- LaYAgGa (F4̄3m, No. 216): r²SCAN ħω_p (intraband, unscreened) 2.21 eV, energy of the lowest plasmon mode 12.03 eV, solar absorptance of an opaque sample 44 %, visible light transmittance of a 10 nm film 26 %, mean ε2 over 800–2500 nm (interband only, no Drude term) 37
- Ba₃Ag₂Zn₉ (Immm, No. 71): r²SCAN ħω_p (intraband, unscreened) 3.78 eV, lowest principal unscreened plasma frequency 3.00 eV, energy of the lowest plasmon mode 9.13 eV, plasmonic quality factor −ε1/ε2 at 633 nm 0.36, solar absorptance of an opaque sample 36 %, visible light transmittance of a 10 nm film 30 %
- ZrCuAu₂ (Pmmn, No. 59): r²SCAN ħω_p (intraband, unscreened) 4.66 eV, lowest principal unscreened plasma frequency 3.78 eV, energy of the lowest plasmon mode 12.10 eV, solar absorptance of an opaque sample 42 %, visible light transmittance of a 10 nm film 26 %, width of the hyperbolic region 0.00 eV
- CaMg3Sn2 (C2/m): r²SCAN ħω_p (intraband, unscreened) 2.35 eV, lowest principal unscreened plasma frequency 1.90 eV, energy of the lowest plasmon mode 11.95 eV, solar absorptance of an opaque sample 45 %, visible light transmittance of a 10 nm film 15 %, width of the hyperbolic region 0.00 eV
- TaRh₂Pt₄ (C2/m, No. 12): r²SCAN ħω_p (intraband, unscreened) 3.92 eV, lowest principal unscreened plasma frequency 3.35 eV, plasmonic quality factor −ε1/ε2 at 633 nm 0.40, solar absorptance of an opaque sample 30 %, visible light transmittance of a 10 nm film 14 %, width of the hyperbolic region 0.00 eV
- LaRhPdSn (P-6m2): r²SCAN ħω_p (intraband, unscreened) 4.58 eV, lowest principal unscreened plasma frequency 3.01 eV, energy of the lowest plasmon mode 11.98 eV, plasmonic quality factor −ε1/ε2 at 633 nm 0.12, solar absorptance of an opaque sample 43 %, visible light transmittance of a 10 nm film 36 %
- YSc₂In (Immm, No. 71): r²SCAN ħω_p (intraband, unscreened) 2.95 eV, lowest principal unscreened plasma frequency 2.35 eV, energy of the lowest plasmon mode 12.60 eV, solar absorptance of an opaque sample 46 %, visible light transmittance of a 10 nm film 29 %, width of the hyperbolic region 0.00 eV
- ScNiAs2 (P4/nmm): r²SCAN ħω_p (intraband, unscreened) 4.27 eV, lowest principal unscreened plasma frequency 3.09 eV, energy of the lowest plasmon mode 18.35 eV, plasmonic quality factor −ε1/ε2 at 633 nm 0.35, solar absorptance of an opaque sample 37 %, visible light transmittance of a 10 nm film 28 %